| Formula | Space group | System | Method | Remark | Result |
|---|---|---|---|---|---|
| gas-phase reaction TaEt2 → TaEt + Et | - | - | a collision-limit estimate on CCSD(T)//PBE0-D3(BJ) | not checked against measurements | log₁₀ of the upper-bound high-pressure-limit rate coefficient in s⁻¹ at 200 °C -13.6; log₁₀ of the upper-bound high-pressure-limit rate coefficient in s⁻¹ at 300 °C -7.8; log₁₀ of the upper-bound high-pressure-limit rate coefficient in s⁻¹ at 400 °C -3.7 |
| W/o-Hf0.5Zr0.5O2/W stack in short circuit ((001)-oriented Pca2_1 film, (110)-oriented metal) | - | 8 cation planes thick, ordered alloy, bcc W strained to fit the film, abrupt single-domain model, polarization counted from cubic fluorite, with 1/2 O added and 1/2 H added for each outermost cation at its top interface, polarized toward the top interface, at the interface that the polarization points away from | r²SCAN+rVV10 | not checked against measurements | interplanar distance from the film's interfacial cation layer to the nearest electrode plane 2.79 angstrom; Δz_buckling (first electrode layer) 0.25 angstrom; σ_Bader (electrode half next to the interface) 3.23 e/nm²; ⟨q_Bader⟩ of the film's outermost O atoms -1.26 e; maximum vertical offset Δz of the film's O from its outermost cations (positive toward the electrode) 1.48 angstrom |
| CH2* → CH* + H* on the Si-terminated Mo3Si(110) surface | - | - | rev-vdW-DF2 | - | TS C···H distance (bond cleavage) 1.82 angstrom; imaginary frequency of the transition state (magnitude, rigid slab) 540 cm-1; transition-state net Bader charge of the adsorbate -1.31 e; ZPE difference between transition state and initial state -0.14 eV |
| bixbyite In2O3 | Ia-3 | substitutional nitrogen on the oxygen site (NO), ground-state configuration in each charge state | DD-r²SCAN | not checked against measurements | relaxation volume of the defect with charge -1, electron chemical potential at the VBM 3.3 Å³; relaxation volume ΔV_rel of the -1 charge state, Fermi energy at the conduction band edge -2.4 Å³; (dE_f/dε_∥)_min over orientations, (001) biaxial strain, tension positive, q = -1, EF = E_VBM -40 meV/%; (dE_f/dε_∥)_max over orientations, (001) biaxial strain, tension positive, q = -1, EF = E_VBM -35 meV/%; minimum ∂E_form/∂ε over orientations, uniaxial tension along [110] with lateral relaxation, charge state -1, Fermi level at Ev -17 meV/%; max ∂E_form/∂ε for [110] uniaxial stress, tension positive, maximum taken over orientations, charge state q = -1, εF = VBM -10 meV/% |
| gas-phase reaction cyclo[C(CH3)CH2CH2CH2CH2CH] → cyclo[C(CH3)CH2CH2CH2CHCH] + H | - | - | optB88-vdW//PBE0-D3(BJ) | not checked against measurements | reaction enthalpy ΔrH at T = 298 K 333.2 kJ mol⁻¹ |
| amorphous In-Ga-Zn-O (In:Ga:Zn = 1:1:4) | - | Zn atom (bonded to 4 O; 3.37 Å from the defect) at an O vacancy (charge 0; the missing O was bonded to 4 Zn; nearest metals Zn at 1.5 Å, Zn at 1.8 Å, Zn at 1.9 Å, Zn at 2.8 Å and Zn at 3.3 Å) | HSE06 on r²SCAN geometries | such values missed their lab check; a learned potential made the glass | electric quadrupole interaction constant C_Q(⁶⁷Zn) 20.6 MHz |
| bare Mo(110) | - | F atom (bonded to C, and to Mo of the surface; F-C 1.54 Å, F-surface Mo 2.28 Å) of intact adsorbed hexafluorobutadiene, coverage 0.89 per nm² | r²SCAN+rVV10 | at best metastable, as a reacted form is lower | Δz above the uppermost heavy atom of the adsorbate-free surface 2.2 angstrom |
| amorphous InGaZnO4 (cooled at 3 K/ps) | - | O atom (bonded to 2 In, 1 Ga and 1 Zn; to 1 In, 1 Ga and 1 Zn without the defect; 2.49 Å from the defect) at interstitial H (charge -1; as H on metal; nearest metals Ga at 1.6 Å, Zn at 2.0 Å, Zn at 2.4 Å, Ga at 3.1 Å and Zn at 3.1 Å) | LAK on r²SCAN geometries | such values missed their lab check; a learned potential made the glass; usually not the lowest form at this charge | electric quadrupole coupling constant C_Q of the O-17 nucleus 1.61 MHz |
| added Al atom in borophosphosilicate glass, 3 B + 2 P per 14 Si | - | EF halfway between the valence and conduction band edges | r2SCAN | not checked against measurements; the glass is a bond-switching model | energetically favored charge state 1 e |
| amorphous SiO2 with 4.1 OH per nm² | - | reaction [C2H3O2]* + Ti(NMe2)4 → NMe2* + [C2H3O2]Ti(NMe2)3 (Ti(NMe2)4 = tetrakis(dimethylamido)titanium) at a full inhibitor layer of acetic acid (bound by AcOH + OH* → C2H3O2* + H2O; 3.4 per nm²), 1.45 nm² cell | ωB97M-V//r²SCAN+rVV10 | not checked against measurements; from a constrained structure, not a true saddle; one patch of a glass that a learned potential made; the slab has a lower form | transition-state energy relative to the separated reactants -0.16 eV; ΔE‡ (from the adsorbed state) 0.66 eV |
| the reaction SiIOC(CH3)(CHC(CH3)(O))* → acac* + SiI* on Ru/Si-terminated CsCl-type RuSi(110) | - | acac: acetylacetonate | r²SCAN+rVV10//rev-vdW-DF2 | not checked against measurements | energy of reaction with all species adsorbed separately 0.59 eV |
| amorphous In-Ga-Zn oxide (In:Ga:Zn = 4:1:1) | - | O atom (bonded to 2 In and 1 Ga; 3.19 Å from the defect) at an O vacancy holding two H (charge +2; as one H on metal and a hydroxyl; the missing O was bonded to 3 In and 1 Ga; nearest metals In at 2.2 Å, In at 2.2 Å, In at 2.3 Å, Ga at 2.4 Å and In at 3.1 Å) | r2SCAN | not checked against measurements; a learned potential made the glass; without the cell's charged background, about 0.2 eV higher per unit of positive charge; with the core hole its sign may differ | O 1s binding energy shift without final-state effects, relative to the O average in the defect-free film 0.00 eV; initial-state chemical shift of the O 1s XPS binding energy from the same atom's defect-free value 0.18 eV |